- Nb$_7$B$_6$C$_3$ in Cmmm, (010) surface plane: r2SCAN (remark: on the second side of (010), O next to Nb, H to C) energy of H2O's fragments side by side in r2SCAN -0.87 eV
- PrNi$_2$GeP in P4/nmm: r2SCAN (remark: 4f moments left out) magnetic moment 0.00 μB per atom
- Al$_4$SiC$_4$ in Pnma: r2SCAN density 3.04 g/cm³, energy above competing phases 32 meV/atom, cohesive energy 5.70 eV/atom; vs measured: Al4SiC4 (hexagonal, P63mc): density = 3.03 g/cm³
- Ca7MgTi16O40 in Fmm2: r2SCANh magnetic moment 0.00 μB per atom